DFT results

PET-OMAD-S (machine-learned potential) run on Al4P2AsSb (space group R3m, No. 160) finished: formation energy = -0.38 eV per atom
CAM-B3LYP run on cesium silver cadmium oxide CsAgCdO2 (space group C2/m, No. 12) finished: volume = 21.3 Å³ per atom
r²SCAN run on Mg2LiAlSe4 (space group Cm) finished: density = 3.337 g/cm³, mean distance to the nearest neighbour = 2.442 Å, lattice constant a = 15.07 Å, lattice constant b = 4.080 Å, lattice constant c = 7.274 Å, β of the conventional cell = 117.6 °
r²SCAN run on In5GaS8 (space group I-4) (remark: without LO-TO splitting) finished: highest zone-center phonon = 320 cm⁻¹